triclinic intermetallic HfTa₂W₄ in No. 1 was studied in r2SCAN, where its total magnetic moment per atom equals 0.00 Bohr magnetons per atom.